First-principles data

- antiperovskite BiCa<sub>3</sub>N, C replacing N: HSE06 ε(0/-1) − E<sub>v</sub> 0.52 eV, E<sub>c</sub> − ε(0/-1) 0.53 eV
- IrSbAs (space group P2<sub>1</sub>/c, No. 14), H interstitial: HSE06 ε(+1/-1) − E<sub>v</sub> 1.09 eV, E<sub>c</sub> − ε(+1/-1) 0.19 eV
- ScCuBaTe<sub>2</sub>Se (space group Cmcm, No. 63), Te vacancy: HSE06 (remark: further charges may be stable) ε(+2/0) − E<sub>v</sub> 0.75 eV, E<sub>c</sub> − ε(+2/0) 0.27 eV
- Bi2Mo3O12 (space group P21/c), Mo on Bi's site, site 4e at 0.09 0.13 0.42: r²SCAN with HSE06 band edges ε(-1/-3) − E<sub>v</sub> 3.34 eV, E<sub>c</sub> − ε(-1/-3) 0.34 eV